First-principles data

RhPdSb (P4/nmm) by the relaxation of a second structure type (r2SCAN) => calculated functional's gap in the half-Heusler form 0.00 eV